DD-PBE0 on HSE06 geometries predicts that B_N-V_N in h-BN (at the measured lattice, charge 0, spin 1/2, about Cs symmetry, nucleus: B with 1 N at 1.49 Å and 1 B at 1.63 Å, 1.63 Å from the atom with the most spin) has an a_iso(¹¹B) of 11.4 MHz, an A_dip(¹¹B) (A∥ = A_iso + 2A_dip) of 12.3 MHz and a net spin within the atom's Voronoi cell of 0.227 electrons.